| formula | symmetry | theory | remark | magnetic moment [μB/atom] |
|---|---|---|---|---|
| ScFeIr | #74 | DFT-r2SCAN | - | 0.8 |
| YTaC2 | #166 | r²SCAN+rVV10 | - | 0.0 |
| Bi5Cu4S10 | #12 | r²SCAN+rVV10 | - | 0.0 |
| CaV3O5 | #63 | DFT-r2SCAN | - | 0.0 |
| V3PdCu | #129 | DFT-r2SCAN | - | 0.0 |
| Cu16Cd8Si7CSe24S8 | #8 | r²SCANh | - | 0.0 |
| LiBa2ScO4 | #123 | DFT-r2SCAN | - | 0.0 |
| SrPt3Ge | #129 | DFT-r2SCAN | - | 0.0 |
| stannite Cu2HgGeS4 | #121 | r²SCAN+rVV10 | - | 0.0 |
| tritin tetraoxide (Sn3O4) | #14 | DFT-r2SCAN | - | 0.0 |
| full-Heusler ScNi2In | - | r²SCAN+rVV10 | - | 0.0 |
| CsSn2Br5 | #140 | r²SCAN+rVV10 | - | 0.0 |
| LaNiCuSn2 | #129 | DFT-r2SCAN | - | 0.0 |
| ZnSiAsP | #24 | DFT-HSE06 | - | 0.0 |
| MoIn31P32 | #35 | r²SCAN+rVV10 | - | 0.0 |
| HfZnAl | Cmmm | DFT-r2SCAN | - | 0.0 |
| RbSrNb2O6 | #123 | r²SCAN+rVV10 | - | 0.0 |
| PtCu5Al2 | #115 | DFT-r2SCAN | - | 0.0 |
| Pt3Cu2 | #166 | DFT-r2SCAN | - | 0.0 |
| Y4BeS2 | Cmcm | DFT-r2SCAN | the magnetic order is undecided | 0.1 |
| Mg3UN4 | #13 | DFT-HSE06 | - | 0.0 |
| TiW2O8 | P2/c | DFT-HSE06 | - | 0.0 |
| Lu2AgAl3 | #166 | DFT-r2SCAN | - | 0.0 |
| Zr5Ga3C | #193 | DFT-r2SCAN | - | 0.0 |